Computed values

* low-density a-InGaZnO4 (ρ = 5.53 g/cm³), Ga atom (bonded to 4 O at 1.80 to 1.91 Å) (the higher in coupling of 2 such), sample 5, generated by quenching, no defect introduced: HSE06 on r²SCAN geometries (remark: such values missed their lab check; a learned potential made the glass) quadrupole coupling C_Q of ⁷¹Ga 20.4 MHz